First-principles data

We ran HSE06 on triclinic C35H24Cu2N2O14 (P-1) and found that its theoretical bandgap is 4.0 eV.

When Y6BiAs2Te3 (C2/m) is calculated with r2SCAN+rVV10, the density of electronic states at ε_F is 0.33 per eV per atom.

We ran r2SCAN shifted to the HSE06 gap on orthorhombic Sc3AlC3 (Pnma) and found that its refractive index in the long-wavelength limit is 3.79, its high-frequency dielectric constant is 14.4, its n at 589 nm is 4.38, its long-wavelength Δn is 0.329, its birefringence at 589 nm is 0.977 and its direct absorption edge (α = 1 μm⁻¹) is 0.74 eV.

When rhombohedral KLi2NpBr6 (R3) is calculated with r2SCAN+U, the K-site V_zz is 0.83 ×10²¹ V/m², the η_Q(K) is 0.00, the K NQCC (absolute value) is 1.21 MHz and the highest NQR transition frequency for K is 0.603 MHz.